DFT results

Crystal; Space group; Case; Method; Remark; Interstitial F–vacancy binding energy without zero-point correction (positive = attractive) [eV]; E_b(F–vacancy) for interstitial F (positive = bound, incl. r²SCAN ZPE) [eV]
MoC; P-6m2; F trapped at a vacancy of C, F next to 6 Mo and 8 C; PBEsol on rescaled r²SCAN geometries; not checked against measurements; 4.60; 4.61